Computed values

Compound & Symmetry & Case & Functional & Remark & E_surf [J m-2] & experiment \\
\hline
Ti3Zn2N & P4132 & (111) surface & DFT-PBEsol & - & 2.18 & - \\
CaGaGeH & P3m1 & (0001) surface & DFT-r2SCAN & - & 0.66 & - \\
Zn2Sn2Sb3N & C2 & (110) surface & DFT-r2SCAN & - & 0.46 & - \\
SiO2 (silicon(IV) oxide) & C2/m & (13-1) face & DFT-r2SCAN & may be polar & 1.38 & SiO2 (phase not stated): mean surface energy = 0.287 J/m² (surface free energy in vacuo) \\
Hf2Bi (001) & I4/mmm & - & r2SCAN+D4 & - & 0.75 & - \\
CaZnSi2O6 clinopyroxene (010) & - & - & DFT-r2SCAN & - & 0.95 & - \\
Ag2Au3 & P4/m & (001) surface & DFT-r2SCAN & - & 1.06 & - \\
Na2Se (disodium selenide) & P63/mmc & (10-13) face & DFT-r2SCAN & perhaps lowered by a distortion & 0.37 & - \\
ThNi5P2 & Immm & (103) surface, no spin & DFT-r2SCAN & - & 1.47 & - \\
Fe2Pt (111) & Fd-3m & - & DFT-r2SCAN & - & 2.17 & - \\
Ti2SnO6 (100) & Pbcn & - & r2SCAN+U+rVV10 & - & 1.63 & - \\
Mg3AlN (310) & Pm-3m & - & DFT-r2SCAN & - & 1.02 & - \\
Bi2CoFeO6 & Cm & (11-1) surface & DFT-r2SCAN & may be polar & 0.88 & - \\
Ba13Nb14O42 (001) & P-1 & - & DFT-r2SCAN & - & 1.32 & - \\
Ca5Si3F & I4/mcm & (100) surface & DFT-r2SCAN & - & 0.90 & - \\
SrCd(CO3)2 & R-3 & (10-11) surface & DFT-r2SCAN & - & 0.61 & - \\